compound & case & functional & remark & maximum depth d_max of O below the topmost host atom (negative above it) [angstrom] & smallest projectile–H internuclear distance during the collision [angstrom] & smallest projectile–N internuclear distance during the collision [angstrom] & smallest projectile–Si internuclear distance during the collision [angstrom] \\
\hline
rearranged form of amorphous Si3N4 with NH2 and NH & one impact of a neutral 5 eV O atom, incident along the normal, on a line that passes 1.12 Å from N 4.2 Å below the top and 0.41 Å from Si 5.2 Å below the top, slab at 0 K & r2SCAN molecular dynamics & one trajectory, not a mean; a learned potential made the glass & 4.41 & 1.78 & 1.26 & 1.44 \\